We ran GGA-PBE on SnSi4C5 (I-4m2) and found that its frequency of the lowest Γ-point optical mode (negative values denote imaginary frequencies) is 145.7 cm-1.